Calculated properties

compound, space group, case, theory, remark, result
CaSn₂CdO₄, Pm, -, PBE, -, atomic volume 19.7 Å3/atom
Zn₃As₂, Pn3̄m, -, PBEsol, doubtful, mean density of states in a window of roughly ±0.2 eV centred on EF 0.170 states/eV per atom
SiO₂, C2, -, GLLB-SC, doubtful, harmonic average of the effective mass of holes over crystal directions 6.160 m_e
MgPb3ZnTe5, Cm, -, r2SCAN, -, calculated smallest valence-to-conduction band gap at the same k-point 0.851 eV
ordered Hf₀.₅Ti₀.₅O₂, Pmmn, P = 8 GPa, PBE, -, calculated smallest valence-to-conduction band gap at the same k-point 2.302 eV
Sn₂Si₃CGe₄, R3m, -, PET-MAD-S 1.6 (machine-learned potential), -, "elastic stiffness c44 32.07 GPa; polycrystalline Poisson's ratio ν (Hill average) 0.308; HV (empirical estimate) 4.724 GPa; speed of sound (longitudinal, polycrystalline) 4.863 km/s; polycrystalline transverse sound velocity 2.563 km/s; elastic Debye temperature θD 305.6 K"
Ga2Al2N3As, Pm, -, PBEsol, -, calculated band-gap energy 0.00 eV
YSc3AlN5, R3m, -, PET-MAD-S 1.6 (machine-learned potential), without LO-TO splitting, highest phonon wavenumber at q = 0 (without LO–TO splitting) 698 cm⁻¹
WVMo₂O₈, Pmmm, -, PBE, doubtful, largest local magnetic moment (spin contribution) 0.565 μB
Ga₂AlN₃, P3m1, P = 3 GPa, PBE, -, lattice parameter along the a axis 3.171 Å; c-axis lattice parameter 15.44 Å; ρ 5.150 g/cm³; mean NN distance 1.926 Å; minimum first-shell coordination distance d_min of Ga 1.943 Å; longest Ga bond length in the first coordination shell 1.974 Å
Fe₃Ni₃Si₂, Pmmm, -, PBEsol, -, magnetic moment per atom 0.81 μB per atom
HfN, P63/mmc, +1.6% uniaxial strain along [0001], WC, -, "mean density of states in a window of roughly ±0.2 eV centred on EF 0.282 states/eV per atom; energy relative to the unstrained structure 4.781 meV/atom; σ (uniaxial, tension positive) 8.374 GPa"